Task: estimate the r2SCAN+rVV10 result for a 2D form of GST-124 (GeSb₂Te₄) (space group R3m) (1L).
Answer: ⟨dNN⟩ 2.963 Å, thickness d from the bottommost to the topmost atom 11.09 Å and unit cell dimension a 4.220 Å